DFT results

| Crystal | Space group | System | Theory | Remark | Result | measured |
|---|---|---|---|---|---|---|
| hexagonal CoSe | P63/mmc, no. 194 | -3.6% uniaxial strain along [0001], other dimensions held | LDA | doubtful | mean Fermi velocity 3.511 10⁵ m/s | - |
| trigonal CoCuSnBi | P3m1, no. 156 | on the lattice of AuCuSnBi | rSCAN | doubtful | mean Fermi velocity 5.039 10⁵ m/s | - |
| tetragonal PbIn | I-4m2, no. 119 | - | GGA-PBE | - | mean Fermi velocity 9.925 10⁵ m/s | - |
| trigonal NbMo2 | P-3m1, no. 164 | - | r²SCAN | doubtful | mean Fermi velocity 7.646 10⁵ m/s | - |
| half-Heusler NbCoSb | - | +1.6% biaxial strain in the (001) plane | r²SCAN | - | mean Fermi velocity 2.150 10⁵ m/s; energy relative to the unstrained cell 8.145 meV/atom; mean in-plane stress, positive in tension 4.643 GPa | - |
| Ge | P63/mmc | - | GGA-PBEsol | doubtful | mean Fermi velocity 12.38 10⁵ m/s | - |
| hexagonal MnFe3 | P-6m2, no. 187 | - | GGA-PBE | doubtful | mean Fermi velocity 3.308 10⁵ m/s | - |
| tetragonal SnSb | P4/mmm, no. 123 | +0.75% uniaxial strain along [110] | WC | doubtful | mean Fermi velocity 11.71 10⁵ m/s | - |
| TiNi austenite | - | - | GGA-PBE | doubtful | mean Fermi velocity 3.329 10⁵ m/s | - |
| L12 Fe3Ga | - | - | GGA-PBEsol | - | mean Fermi velocity 2.763 10⁵ m/s; largest spin moment on one atom 2.373 μB | Fe3Ga (Fm-3m): ordered moment 1.5 μB (for Fe, 298 K, site A) |
| Sn | Pm-3m | - | LDA | - | mean Fermi velocity 13.57 10⁵ m/s | - |
| PtCoO2 delafossite | - | - | GGA-PBE | - | mean Fermi velocity 5.372 10⁵ m/s; Drude plasma energy (mean over directions) 4.291 eV; Drude plasma energy (in the basal plane) 5.252 eV; resistivity times mean free path, ρλ (mean over directions) 22.34 10⁻¹⁶ Ω m²; resistivity times mean free path, ρλ (in the basal plane) 14.92 10⁻¹⁶ Ω m² | - |
| body-centered cubic Mg | - | - | PBEsol+SOC | doubtful | mean Fermi velocity 10.97 10⁵ m/s | - |
| cubic CuW3 | Fm-3m, no. 225 | - | LDA | doubtful | mean Fermi velocity 2.627 10⁵ m/s | - |
| cubic YTl3 | Pm-3m, no. 221 | on the lattice of YIn3 | GGA-PBEsol | doubtful | mean Fermi velocity 7.740 10⁵ m/s | - |
| tetragonal AuGa2 | P4/mmm, no. 123 | - | GGA-PBE | doubtful | mean Fermi velocity 9.656 10⁵ m/s | - |
| tetragonal ordered Ta0.5Nb0.5Ir | P4/mmm, no. 123 | - | r²SCAN | doubtful | mean Fermi velocity 5.549 10⁵ m/s | - |
| tetragonal AlPt2 | I4/mmm, no. 139 | - | GGA-PBE | doubtful | mean Fermi velocity 7.963 10⁵ m/s | - |
| rhombohedral AuYTe2 | R3m, no. 160 | - | WC | - | mean Fermi velocity 1.999 10⁵ m/s | - |
| trigonal FeCoNi | P3m1, no. 156 | - | GGA-PBEsol | - | mean Fermi velocity 2.413 10⁵ m/s | - |
| cubic In3Au | Fm-3m, no. 225 | - | LDA | doubtful | mean Fermi velocity 11.40 10⁵ m/s | - |
| orthorhombic Ta2ZnSn | Pmmm, no. 47 | -0.8% biaxial strain in the (001) plane | SCAN | doubtful | mean Fermi velocity 4.723 10⁵ m/s | - |
| In | Im-3m | - | r²SCAN | doubtful | mean Fermi velocity 15.04 10⁵ m/s | - |
| hexagonal ordered Si0.5Ge0.5 | P63/mmc, no. 194 | - | r²SCAN | - | mean Fermi velocity 12.20 10⁵ m/s; energy relative to the Pmna structure 447.6 meV/atom | - |